First-principles data

[PBE0-D3(BJ)] gaseous InEt: dipole moment μ = 0.20 D, HOMO eigenvalue = -5.18 eV, theoretical frontier orbital energy gap = 3.66 eV, zero-point energy (ZPE) = 164.4 kJ/mol, molar entropy under standard conditions of pressure, 298 K = 306 J/(mol K), harmonic vibrational frequency of the most intense IR band = 3009 cm^-1
[ωB97M-V without VV10//ωB97X-D3(BJ)] gaseous Mo(EtCp)(CO)2, name: dicarbonyl(ethylcyclopentadienyl)molybdenum: molecular dipole moment = 3.90 D
[ωB97M-V without VV10//ωB97X-D3(BJ)] gaseous SiCl3, name: silicon trichloride: molecular dipole moment = 0.65 D
[ωB97M-V without VV10//ωB97X-D3(BJ)] gaseous GeCpCl3, name: trichloro(cyclopentadienyl)germane: molecular dipole moment = 2.55 D
[PBE0-D3(BJ)] gaseous Zn(guan)2, guan: N,N'-diisopropyl-2-dimethylamidoguanidinato: dipole moment μ = 0.14 D, HOMO eigenvalue = -5.69 eV, theoretical frontier orbital energy gap = 5.44 eV, zero-point energy (ZPE) = 1521.5 kJ/mol, molar entropy under standard conditions of pressure, 298 K = 834 J/(mol K), harmonic vibrational frequency of the most intense IR band = 1583 cm^-1
[ωB97M-V without VV10//ωB97X-D3(BJ)] gaseous Si(vinyl)Cl2, name: dichloro(vinyl)silicon: molecular dipole moment = 2.04 D
[PBE0-D3(BJ)] gaseous HMe-amd, HMe-amd: N,N'-dimethylacetamidine: permanent dipole moment = 2.50 D, energy of the highest occupied molecular orbital (HOMO) = -6.17 eV, theoretical HOMO-LUMO gap (E_LUMO − E_HOMO) = 5.91 eV, zero-point energy (ZPE) = 372.7 kJ/mol, molar entropy in the standard state at 298 K = 360 J/(mol K)
[ωB97M-V without VV10//ωB97X-D3(BJ)] gaseous Ge(NMe2)4, name: tetrakis(dimethylamino)germane: molecular dipole moment = 0.00 D
[ωB97M-V without VV10//ωB97X-D3(BJ)] gaseous Zr(NEtMe), name: (ethylmethylamido)zirconium (remark: a ground state's spin is unsure): molecular dipole moment = 1.74 D
[ωB97M-V without VV10//ωB97X-D3(BJ)] gaseous PhNMe2, name: N,N-dimethylaniline: molecular dipole moment = 1.84 D, isotropic static electronic polarizability = 16.2 Å^3
[scalar-relativistic r2SCAN] isolated Cu⁰–Os⁰ atom pair, lowest electronic state found, positive if the Os end is positive: dipole moment with the atoms 0.35 Å apart = -0.48 D, dipole moment with the atoms 0.4 Å apart = 1.27 D, dipole moment with the atoms 0.45 Å apart = 2.50 D, dipole moment with the atoms 0.5 Å apart = 3.78 D, dipole moment with the atoms 0.6 Å apart = 2.68 D, dipole moment with the atoms 0.7 Å apart = 3.05 D
[ωB97X-D3(BJ)] gaseous ZrHCl3: molecular dipole moment = 0.07 D
[ωB97M-V without VV10//ωB97X-D3(BJ)] gaseous Hf(OtBu)3, name: tris(tert-butoxo)hafnium: molecular dipole moment = 0.64 D
[scalar-relativistic r2SCAN] an isolated pair of neutral Cd and La atoms, lowest electronic state found, positive if the La end is positive: dipole moment with the atoms 1.4 Å apart = 6.81 D, dipole moment with the atoms 1.5 Å apart = 6.37 D, dipole moment with the atoms 1.6 Å apart = 6.20 D, dipole moment with the atoms 1.8 Å apart = 5.40 D, dipole moment with the atoms 2 Å apart = 4.24 D, dipole moment with the atoms 2.2 Å apart = 3.29 D
[ωB97M-V without VV10//ωB97X-D3(BJ)] gaseous NiOI, name: iodooxonickel: molecular dipole moment = 0.45 D
[ωB97M-V without VV10//ωB97X-D3(BJ)] gaseous RuH, name: ruthenium monohydride: molecular dipole moment = 2.75 D
[PBE0-D3(BJ)] gaseous BCl2(SH): dipole moment μ = 1.18 D, HOMO eigenvalue = -8.37 eV, theoretical frontier orbital energy gap = 6.94 eV, zero-point energy (ZPE) = 43.5 kJ/mol, molar entropy under standard conditions of pressure, 298 K = 311 J/(mol K), harmonic vibrational frequency of the most intense IR band = 977 cm^-1
[PBE0-D3(BJ)] gaseous RhCp(CO)2: permanent dipole moment = 2.77 D, energy of the highest occupied molecular orbital (HOMO) = -6.05 eV, theoretical HOMO-LUMO gap (E_LUMO − E_HOMO) = 4.96 eV, zero-point energy (ZPE) = 266.1 kJ/mol, molar entropy in the standard state at 298 K = 406 J/(mol K)
[rev-vdW-DF2] gaseous W(C8H10)(CO)3 (C8H10 has SMILES Cc1cccc(C)c1), from the crystal with space group P21/m, 2 formula units per primitive cell, hypothetical packing copied from the Cr analogue: molecular dipole moment = 7.01 D, lowest harmonic wavenumber = 17 cm^-1, average tungsten–carbon bond length = 2.229 Å
[PBE0-D3(BJ)] gaseous Ti(vinyl)4: dipole moment μ = 0.22 D, HOMO eigenvalue = -7.42 eV, theoretical frontier orbital energy gap = 5.58 eV, zero-point energy (ZPE) = 428.5 kJ/mol, molar entropy under standard conditions of pressure, 298 K = 501 J/(mol K), harmonic vibrational frequency of the most intense IR band = 596 cm^-1
[ωB97X-D3(BJ)] gaseous Ta((CH3)3CNH)(N(CH3)2)3(NH2NH): molecular dipole moment = 2.02 D
[scalar-relativistic r2SCAN] isolated Os⁰–Pt⁰ atom pair, lowest electronic state found, positive if the Pt end is positive: dipole moment with the atoms 1.6 Å apart = 1.01 D, dipole moment with the atoms 1.8 Å apart = -0.38 D, dipole moment with the atoms 2 Å apart = -0.66 D, dipole moment with the atoms 2.2 Å apart = -1.02 D
[rev-vdW-DF2] gaseous Ni(C7H14NS2)2 (C7H14NS2 has SMILES CCCN(CCC)C(=S)[S-]), from the crystal with space group P-1, 2 formula units per primitive cell, an ordered model of a disordered crystal: molecular dipole moment = 0.00 D, lowest harmonic wavenumber = 11 cm^-1, average nickel–sulfur bond length = 2.199 Å
[ωB97M-V without VV10//ωB97X-D3(BJ)] gaseous Ga(iPr)2, name: diisopropylgallium: molecular dipole moment = 0.60 D
[scalar-relativistic r2SCAN] an isolated pair of neutral Cr and Rb atoms, lowest electronic state found, positive if the Rb end is positive: dipole moment with the atoms 1.2 Å apart = -0.34 D, dipole moment with the atoms 1.3 Å apart = -0.19 D, dipole moment with the atoms 1.4 Å apart = 0.27 D, dipole moment with the atoms 1.5 Å apart = 5.00 D, dipole moment with the atoms 1.6 Å apart = 5.26 D, dipole moment with the atoms 1.8 Å apart = 5.54 D
[ωB97M-V without VV10//ωB97X-D3(BJ)] gaseous InMe2(NH3), name: amminedimethylindium: molecular dipole moment = 4.12 D
[scalar-relativistic r2SCAN] an isolated pair of neutral Ni and Hg atoms, lowest electronic state found, positive if the Hg end is positive: dipole moment with the atoms 1.4 Å apart = 0.09 D, dipole moment with the atoms 1.5 Å apart = -0.20 D, dipole moment with the atoms 1.6 Å apart = -0.13 D, dipole moment with the atoms 1.8 Å apart = 0.44 D, dipole moment with the atoms 2 Å apart = 0.53 D, dipole moment with the atoms 2.2 Å apart = 0.59 D
[ωB97M-V without VV10//ωB97X-D3(BJ)] gaseous AlCl(AsH3), name: (arsine)chloroaluminium: molecular dipole moment = 2.09 D
[PBE0-D3(BJ)] gaseous CuCp(NMe3): dipole moment μ = 5.78 D, HOMO eigenvalue = -4.98 eV, theoretical frontier orbital energy gap = 4.53 eV, zero-point energy (ZPE) = 539.9 kJ/mol, molar entropy under standard conditions of pressure, 298 K = 455 J/(mol K), harmonic vibrational frequency of the most intense IR band = 2998 cm^-1
[ωB97X-D3(BJ)] gaseous RuHCp(CO)2: molecular dipole moment = 3.16 D
[ωB97M-V without VV10//ωB97X-D3(BJ)] gaseous AsF5, name: arsenic pentafluoride: molecular dipole moment = 0.00 D
[rev-vdW-DF2] gaseous Al(thf)Cl3, from the crystal with space group P21, hypothetical packing copied from the Ga analogue: molecular dipole moment = 7.75 D, lowest harmonic wavenumber = 29 cm^-1, average aluminum–chlorine bond length = 2.122 Å, average aluminum–oxygen bond length = 1.893 Å